{"compound": "[1-100] symmetric tilt grain boundary with boundary plane (22-43) in hcp Ru", "method": "r2SCAN", "d_min(Ru-Ru) [Å]": 2.35}
{"compound": "symmetric Σ9 (221)[1-10] tilt boundary with Ru-for-Al substitution in RuAl (CsCl prototype)", "system": "1.25 solute atoms per nm²", "method": "r2SCAN", "d_min(Ru-Ru) [Å]": 2.41, "smallest distance between an ruthenium atom and any aluminum atom [Å]": 2.74, "Bader charge of the Ru solute [e]": -0.71, "solute-induced expansion normal to the boundary (relative to the clean boundary) [Å]": 0.03}